compound & symmetry & system & functional & remark & result \\
\hline
a bilayer of WSSe (S-W-Se from the bottom) on WSSe (Se-W-S from the bottom) sliding from AbA BcB to AbA CaC stacking & - & under a vertical pressure of 4 GPa, sites lettered from the bottom, anions in capitals & rev-vdW-DF2 & not checked against measurements; sensitive to the choice of valence shells & Frenkel-Kontorova shear soliton energy 1.540 eV/nm; tensile domain wall energy (Frenkel-Kontorova model) 2.423 eV/nm; Frenkel–Kontorova soliton width for a tensile wall 4.09 nm \\
non-crystalline In-Zn oxide of metal composition In:Zn = 1:2 & - & O atom (neighbours Zn at 2.01 Å (which has 4 O), Zn at 2.01 Å (5 O), In at 2.14 Å (6 O), In at 2.22 Å (6 O); 3.49 Å from the defect) at an O vacancy holding one H (charge +1; as H on metal; the missing O was bonded to 2 In and 2 Zn; nearest metals Zn at 1.9 Å, In at 2.1 Å, In at 2.2 Å, Zn at 2.7 Å and Zn at 3.4 Å) & r2SCAN ΔSCF & not checked against measurements; a learned potential made the glass; includes a lasting rearrangement of the glass; without the cell's charged background, about 0.2 eV higher per unit of positive charge & O 1s core-level shift (CLS) from the mean O binding energy in the pristine film -0.24 eV \\
NbB₂ (niobium diboride) & P6/mmm & substitutional silicon on the niobium site & PBEsol on r2SCAN geometries & not checked against measurements & Si impurity formation energy, referenced to bulk Si and bulk Nb 4.67 eV \\
amorphous In-Ga-Zn oxide (In:Ga:Zn = 1:4:1) & - & O atom (bonded to 1 In and 2 Ga; 2.83 Å from the defect) at an O vacancy holding one H (charge -1; as H on metal; the missing O was bonded to 1 In, 1 Ga and 2 Zn; nearest metals Zn at 1.9 Å, Zn at 2.0 Å, Ga at 2.2 Å, In at 2.2 Å and Ga at 3.4 Å) & r²SCAN & not checked against measurements; a learned potential made the glass; metals trap two of the electrons, and in HSE06 such forms are almost never as stable as charge +1; includes a lasting rearrangement of the glass; without the cell's charged background, about 0.2 eV higher per unit of positive charge; with the core hole its sign may differ & initial-state contribution to the O 1s binding energy shift from the average over O atoms in the defect-free film 0.52 eV; initial-state chemical shift of the O 1s XPS binding energy from the same atom's defect-free value -0.06 eV \\
yttrium aluminum garnet (Y₃Al₅O₁₂) & - & substitutional cobalt on the yttrium site & DD-RSH-CAM & - & minimum Co–O interatomic distance in charge state -1 2.18 Å; off-centre displacement of the Co atom at charge -1 0.37 Å \\
non-crystalline In-Zn oxide of metal composition In:Zn = 2:1 & - & O atom (bonded to 4 In at 2.08 to 2.37 Å), no defects, quench #3 & LAK on r2SCAN geometries & such values missed their lab check; a learned potential made the glass & ¹⁷O NMR quadrupolar coupling parameter C_Q -2.24 MHz \\
wurtzite GaN & P63mc & Mn on Ga's site next to Sc on Ga's site, charge +1, spin 3/2, about Cs symmetry, nucleus: Ga with 4 N at 1.93 to 1.97 Å, 3.19 Å from the atom with the most spin, mean of 2 alike & HSE & the isotropic part lacks core polarization & ⁶⁹Ga principal hyperfine coupling constant (smallest in magnitude) 25.7 MHz; intermediate-magnitude principal value of the ⁶⁹Ga hyperfine tensor 26.3 MHz; largest-magnitude principal value of the ⁶⁹Ga hyperfine tensor 31.9 MHz \\
(101) surface of α-cristobalite SiO₂ with OCH₃ at a coverage of 4.9 nm⁻² & - & Si atom (in Cl3Si; bonded to 3 Cl, and to O of the surface) of reacted SiCl4 (split into Cl3Si (on O) and CH3Cl (with CH3 from the slab, with no bond to the surface)), coverage = 0.61/nm2 & r2SCAN ΔSCF on r2SCAN+rVV10 geometries & not checked against measurements; other products may be lower & Si 2p3/2 binding energy shift relative to Si bonded to 4 Cl in gas-phase SiCl₄ -1.60 eV; initial-state component of the Si 2p3/2 binding energy shift with respect to Si coordinated by 4 Cl atoms in gaseous SiCl₄ -1.02 eV; final-state relaxation contribution to the Si 2p3/2 chemical shift from silicon bonded to 4 chlorine atoms in the free SiCl₄ molecule -0.58 eV \\
ScAl₇N₈ & Cm & substitutional iridium on the scandium site, atomically ordered alloy & DD-RSH-CAM & - & minimum Ir–N interatomic distance in charge state -3 2.05 Å; off-centre displacement of the Ir atom at charge -3 0.63 Å; minimum Ir–N interatomic distance in charge state -4 2.09 Å; off-centre displacement of the Ir atom at charge -4 0.65 Å \\
monoclinic zirconium(IV) oxide & - & complex of substitutional yttrium on the zirconium site and substitutional magnesium on the zirconium site, charge 0, spin 1/2, about C1 symmetry, nucleus: Zr with 7 O at 2.11 to 2.28 Å, 3.12 Å from the atom with the most spin & HSE & the isotropic part lacks core polarization & ⁹¹Zr anisotropic hyperfine coupling constant b (A∥ = a + 2b) -0.51 MHz \\
β-trisilicon tetranitride & - & complex of substitutional germanium on the silicon site and substitutional carbon on the silicon site, energetically preferred configuration in each charge state & DD-r2SCAN & the supercell may bias an open shell's anisotropy; not checked against measurements & strain derivative of the defect formation energy, dE_f/dε, for biaxial tension in the (001) plane, q = -1, EF at the VBM 148 meV/%; rate of change of the formation energy with uniaxial-stress tensile strain along [100], q = -1, Fermi energy at the valence band edge, lowest value over orientations 20 meV/%; strain coefficient of the formation energy (tension positive) for uniaxial loading along [100] with free lateral relaxation, most positive over orientations, charge -1, Fermi level at EV 84 meV/% \\
amorphous In-Ga-Zn oxide (In:Ga:Zn = 3:1:1) & - & O atom (bonded to 2 In and 2 Zn; 2.33 Å from the defect) at an O vacancy (charge +2; the missing O was bonded to 2 In and 2 Zn; nearest metals In at 2.0 Å, In at 2.2 Å, Zn at 2.6 Å, Zn at 2.9 Å and Zn at 3.1 Å) & HSE06 on r2SCAN geometries & such values missed their lab check; a learned potential made the glass; includes a lasting rearrangement of the glass & ¹⁷O NMR quadrupolar coupling parameter C_Q -3.28 MHz \\
TaB₂ (tantalum diboride) & P6/mmm & gold diffusion by exchange with a vacancy, substituting for Ta, as a complex with a vacant Ta site & PBEsol on r2SCAN geometries & not checked against measurements; activation energies built on it missed their lab check & in-plane migration barrier, (001) plane 5.94 eV; upper-bound activation energy for migration in three dimensions 8.24 eV; highest saddle-point energy for solute jumps, relative to the most stable solute–vacancy pair 5.94 eV \\
Ni(CO) adsorbed on Al-terminated NiAl(100) & - & - & rev-vdW-DF2 & - & smallest bond length between Ni of the adsorbate and Al of the surface 2.33 Å; nearest-neighbour distance from adsorbate Ni to surface Ni 2.57 Å; d_Ni–C of the adsorbed species 1.75 Å; d_C–O of the adsorbed species 1.16 Å \\
TiAl (titanium monoaluminide) & P4/mmm & L10 phase, relaxed shear along [100] on the (001) plane & r²SCAN & this method missed its lab check; run without spin, though a magnetic state lies lower at the highest stress; in r2SCAN an instability sets in before the peak & theoretical shear strength at the first true-stress peak 18.0 GPa; ideal-strength-to-shear-modulus ratio 0.145 \\
amorphous Al3O3N & - & reaction Al-O + HCl → Al-Cl + H-O of one molecule with one Al-O bond, at one 1.76 Å bond picked as typical, with the attacked Al bonded to 2 O and 2 N, and the leaving O to 3 Al at angles of 93° and 137° to the bond, before the molecule comes & r2SCAN+rVV10 & a learned potential made the glass & Bader effective charge of the Al being attacked 2.43 e; Bader charge on the leaving O atom -1.68 e \\
monoclinic HfO2 & P21/c & S on O's site next to Sn on Hf's site, charge +1, spin 1/2, on the O site with 3 Hf at a mean 2.08 Å, about C1 symmetry, nucleus: Hf with 6 O at 2.06 to 2.18 Å and 1 S at 2.48 Å, 2.48 Å from the atom with the most spin & HSE & this charge is never the stable one; the isotropic part lacks core polarization & ¹⁷⁷Hf isotropic hyperfine parameter a_iso -10.3 MHz; ¹⁷⁷Hf dipolar HFC A_dip (A∥ = A_iso + 2A_dip) -0.63 MHz \\
MoC (molybdenum monocarbide) & P6̄m2 & interstitial silicon (Siᵢ) diffusion & r²SCAN & - & QTAIM (Bader) net atomic charge of Si at the saddle point 0.98 e; local magnetic moment on Si in the transition state 0 μ_B; defect relaxation volume in the saddle-point configuration 13.7 Å3; shortest Si-C interatomic distance at the saddle point 2.03 Å; shortest Si-Mo interatomic distance at the saddle point 2.23 Å \\
ligand-exchange pathway from RhH(CO)₄ + In(CH₃)₃ to Rh(CH₃)(CO)₄ + InH(CH₃)₂ in the gas phase & - & - & ωB97M-V//ωB97X-D3(BJ) & - & Eckart tunneling correction factor for the highest transition state at 100 °C 1; Eckart tunneling correction factor for the highest transition state at 200 °C 1; Eckart tunneling correction factor for the highest transition state at 300 °C 1; Eckart tunneling correction factor for the highest transition state at 400 °C 1 \\
the first transition state in the aqueous cleavage of the Ta-O bond of TaO(OH)2-OTaO(OH)2 (a cluster model of Ta2O5) by F⁻ & - & 4 further explicit waters, etchant at 1 mol/L, a path on which the metal first binds the new group; at this point: Ta-F forms & ωB97M-V/SMD//B3LYP-D4 & - & WBI(Ta–O_leaving) 0.77; intrinsic atomic orbital partial charge on the central tantalum atom 1.91 e; IAO partial charge of the leaving oxygen atom -0.83 e; Wiberg bond index of the forming Ta–F bond 0.04 \\
N vacancy near the interface of a SiO₂ layer on the polar faces of GaN & - & 5.9 Å deep in GaN from interface 2, the N-polar (0001̄) face of GaN in contact with SiO₂, 4-fold Ga coordinated & HSE & one site in one model & shortest Ga···Ga separation across the vacancy, charge state +1 3.12 Å \\
RuO₃(OH) adsorbate on the Al/Ru-terminated RuAl(110) facet & - & - & rev-vdW-DF2 & this method missed its lab check & formation energy referenced to solid Ru and gas-phase H₂O and H₂ 0.07 eV \\
amorphous oxide with a metal composition of In:Ga:Zn = 1:2:1 & - & O atom (bonded to 3 Ga; to 3 Ga and 1 Zn without the defect; 2.93 Å from the defect) at interstitial H (charge -1; as H on metal; nearest metals Ga at 1.5 Å, Zn at 2.3 Å, Ga at 3.1 Å, Ga at 3.2 Å and Ga at 3.2 Å) & r²SCAN & such values missed their lab check; a learned potential made the glass; usually not the lowest form at this charge & ¹⁷O NMR quadrupolar coupling parameter C_Q 4.76 MHz; asymmetry parameter of the nuclear quadrupole interaction 0.27 \\
C substituting for O, with H added, near the a-SiO₂/a-InGaZnO₄ interface & - & within non-crystalline InGaZnO₄, 6.4 Å from interface no. 2 & HSE & one site in one model; includes a wider rearrangement of the stack; an unsure charge correction; its depth differs with its charge; not checked against measurements & reaction energy of passivation with H₂ as the atomic reservoir, EF at midgap of amorphous InGaZnO₄ (negative if exothermic) -1.88 eV \\